The (Ca_{Al}–H_{i}) defect complex in α-Al2O3 [R-3c] (charge 0, C1 symmetry, local vibrational mode: the 2nd highest of 2, a bend or wag of H across its bond to O) was studied in PBEsol at r2SCAN's lattice, where its harmonic frequency ω equals 1196 cm⁻¹.
Within r2SCAN+rVV10, the band of the Si-O stretch of OH bonded to Si (mixed with the motion of the slab's own bonds; bend of OH bonded to Si; the lower in wavenumber of 2 such; one mode per cell) at the reacting site after the step O-H* + SiH3(NiPr2) → O-SiH3* + HNiPr2 on amorphous SiO2 surface with 4.1 OH groups per nm² (1.5 nm² per periodic cell) (remark: such values missed their lab check in r2SCAN+rVV10; one small patch, and a learned potential made the glass; the product may have lower forms) is found to have a harmonic frequency ω of 933 cm⁻¹ and a harmonic wavenumber ν̃ of the deuterated analogue (D instead of H) of 911 cm⁻¹.